crystal, system, method, remark, result
amorphous SiO₂ with 4.1×10¹⁴ F atoms/cm², "ligand transfer F* + B(CH3)3 → CH3* + BF(CH3)2, which hands CH3 to a top Si atom (originally bonded to 3 O and 1 F), 1.45 nm² surface cell", HSE06-D3(BJ)//r²SCAN+rVV10, "not checked against measurements; one patch of a glass that a learned potential made; the surface is metastable, as it has a lower form", "initial-state adsorption energy E_ads (negative values indicate binding) -0.49 eV; reaction energy from the separated reactants to the separated products -0.23 eV; reaction energy with products still adsorbed, relative to the separated reactants -0.64 eV; energy change on desorption of the gaseous product 0.41 eV"
clean Ge(001)-2×1, "reaction SiH2I2(g) → SiH2I* + I* (dissociative adsorption; the two halves go to facing atoms of two dimer rows) at whichever two nearby dimer atoms give the lowest path (bare Ge and bare Ge), 2.56 nm² cell", r²SCAN+rVV10, not checked against measurements, "binding energy before reaction (negative if bound) -0.75 eV; reaction energy relative to the separated reactants -2.02 eV; energy change from the separated reactants to the product, at the best site located -2.33 eV"
H-terminated Si(111), "reaction GeCl4(g) + H* → GeCl3* + HCl(g) (exchange with a surface group; the two bonds swap partners) at a surface Si atom, 1.15 nm² surface cell", RPBE//r²SCAN+rVV10, not checked against measurements, binding energy before reaction (negative if bound) 0.16 eV; reaction energy from separated reactants to separated products 0.33 eV; energy change from separated reactants to products still adsorbed on the surface 0.37 eV; ΔE_des of the gaseous product -0.04 eV
β-Si3N4(0001) with 6.0 F and 6.0 NH per nm², "ligand transfer F* + AlCl(CH3)2 → CH3* + AlFCl(CH3), which hands CH3 to a top Si atom (originally bonded to 3 N and 1 F), 1.50 nm² cell", RPBE//r²SCAN+rVV10, not checked against measurements, "initial-state adsorption energy E_ads (negative values indicate binding) 0.07 eV; reaction energy from the separated reactants to the separated products -0.12 eV; reaction energy with products still adsorbed, relative to the separated reactants 0.15 eV; energy change on desorption of the gaseous product -0.28 eV"